Computed values

PBEsol gives a (112̄0)-oriented surface of Cs₄BeP₂ (space group R3̄m, no. 166) (t_film = 9.0 Å) a conduction band minimum below the vacuum level of 1.8 eV.

r2SCAN gives neutral V_Sr in Sr₂CaAu₂ (space group P4/mbm, no. 127) (simulation box of 40 atoms) a N(E) within ~0.4 eV of EF of 0.573 states/eV per atom.

AM05 gives As_Si in Mg₂LaSi₂ (space group I4/mmm, no. 139) (4.17% As doping) a N(E) within ~0.4 eV of EF of 0.427 states/eV per atom.

PBEsol+DMFT gives a neutral Co vacancy in Co2Pt5Ni5 (space group C2/m) (36-atom cell) a max. long-lived d moment (PM state) of 1.535 μB and a highest instantaneous on-site magnetic moment of the d electrons of 1.889 μB.

N12 predicts that a (11-20) film of Y2CF2 (about 7 Å thick (on the ordered crystal's own axes), with Bi for the outermost Y) has a conduction band minimum below the vacuum level of 2.5 eV.

r2SCAN gives Mo_Pb (3-fold site) in tetragonal red lead (sublattice concentration 1/12) a ⟨d⟩ from the doped site to its 3 NNs of 1.763 Å and a lattice volume change on a per-atom basis of 5.042 %.

PBEsol predicts that a (101) film of Zr₂TiZn₃ (~12 Å thick ({310} of the parent cubic lattice), outermost Zn replaced by Cu) (remark: doubtful: the cells may be in different spin or electronic states, so their differences needn't come from the stated change) has a magnetic moment of 0.2 μ_B/atom.

PBEsol predicts that V substituting for Nb (site 2 of 2) in Ta2Nb2TiC5 (space group R3m) (1 in 8) has a substitutional energy of 0.6 eV.

TM gives Sr₇Bi₃O₂ (space group I4/mmm, no. 139) a N(E) within ~0.4 eV of EF of 0.445 states/eV per atom.

LDA gives a (100)-oriented surface of MoCoP (space group Pnma, no. 62) (t_film = 11.5 Å) a N(E) within ~0.2 eV of EF of 0.865 states/eV per atom.

DD-RSH-CAM gives a neutral V vacancy in SrGeV2O8 (space group P-3) (36-atom cell) a calculated max. energy gap near EF of 4.324 eV, a calculated E_gap (HOMO-LUMO) of 4.324 eV, a net spin magnetisation per cell of 1 μB and a largest local spin magnetic moment μ_spin of 0.771 μB.

SevenNet-l3i5 (machine-learned potential) predicts that CaMgYZn (space group F4̄3m, no. 216) (remark: without LO-TO splitting) has a highest Γ-point phonon frequency of 185 1/cm.